At the r²SCAN molecular dynamics level, one impact of a neutral 5 eV Cl atom on monolayer of MoS2 (incident along the normal, aimed at a point 0.1 Å from the highest Mo atom, on a line that passes 1.77 Å from S at the top and 1.80 Å from S at the top, slab at 0 K) (remark: not checked against measurements; one trajectory, not a mean) shows a number of the slab's bonds left broken of 0.00.
At the r²SCAN molecular dynamics level, one impact of a neutral 35 eV Ar atom on clean (-111) surface of monoclinic HfO2 (incident along the normal, aimed at a point 0.1 Å from the middle of the widest gap between the top atoms, on a line that passes 0.30 Å from O 2.0 Å below the top and 1.78 Å from Hf 1.5 Å below the top, slab at 0 K) (remark: not checked against measurements; one trajectory, not a mean) shows a number of the slab's bonds left broken (between the atoms that remain, after relaxing) of 5 and a number of new bonds in the slab (between the atoms that remain, after relaxing) of 6.
According to r²SCAN molecular dynamics, one impact of a neutral 25 eV Ar atom on Mo(110), with half a layer of O in threefold hollows (2×1) (incident along the normal, on a line that passes 0.72 Å from O 1.1 Å above the top and 0.97 Å from Mo 0.1 Å below the top, slab at 0 K) (remark: not checked against measurements; one trajectory, not a mean) has a number of the slab's bonds left broken of 0.00.
According to r²SCAN molecular dynamics, one impact of a neutral 6.8 eV Xe atom on clean (111)-oriented platinum surface (incidence angle 30° from the surface normal, impact parameters 0.83 and 1.94 Å to two top-layer Pt atoms, slab at 0 K) (remark: not checked against measurements; one trajectory, not a mean) has a number of the slab's bonds left broken of 0.00.
According to r²SCAN molecular dynamics, one impact of a neutral 8 eV He atom on clean (100)-oriented tungsten surface (incident along the normal, on a line that passes 1.86 Å from W at the top and 1.99 Å from W at the top, slab at 0 K) (remark: not checked against measurements; one trajectory, not a mean) has a number of the slab's bonds left broken of 0.00.
At the r²SCAN molecular dynamics level, one impact of a neutral 25 eV Ar atom on Br-terminated Si(100)-(2×1) (one Br per dimer atom) (incident along the normal, on a line that passes 0.53 Å from Si 2.5 Å below the top and 1.39 Å from Si 3.8 Å below the top, slab at 0 K) (remark: not checked against measurements; one trajectory, not a mean) shows a number of the slab's bonds left broken of 0.00.
At the r²SCAN molecular dynamics level, one impact of a neutral 5 eV H atom on structurally reorganized variant of NH2- and NH-bearing amorphous Si3N4 (incident along the normal, on a line that passes 1.12 Å from N 4.2 Å below the top and 0.41 Å from Si 5.2 Å below the top, slab at 0 K) (remark: not checked against measurements; one trajectory, not a mean; a learned potential made the glass) shows a number of the slab's bonds left broken of 0.00.
According to r²SCAN molecular dynamics, one impact of a neutral 14 eV Ar atom on (0001) plane of graphite (incidence angle 45° from the surface normal, impact parameters 1.42 and 0.43 Å to two top-layer C atoms, slab at 0 K) (remark: not checked against measurements; one trajectory, not a mean) has a number of the slab's bonds left broken of 0.00.